Formula & Space group & Case & Functional & Remark & Result & observed \\
\hline
wurtzite silicon carbide & - & [112̄0] axis strained uniaxially by -2.25% & DFT (PBEsol) & - & hole effective mass m_h* harmonically averaged over directions 0.689 m₀; E(ε) − E(0) 8.144 meV per atom; axial stress under uniaxial loading (tensile positive) -11.30 GPa & unstrained SiC (phase not stated): hole mass 1 m_e \\
RbNaH2 & P4/mmm & - & TPSS & - & hole effective mass m_h* harmonically averaged over directions 0.950 m₀ & - \\
GaAlSc₂Mg₂O₈ & Pm, No. 6 & [100] axis strained uniaxially by -0.8% & DFT-LDA & doubtful & hole effective mass m_h* harmonically averaged over directions 2.012 m₀ & - \\
Ge₃Hf₃N₈ & P6̄, No. 174 & under biaxial strain of -1% in the (0001) plane & TPSS & - & hole effective mass m_h* harmonically averaged over directions 1.378 m₀ & - \\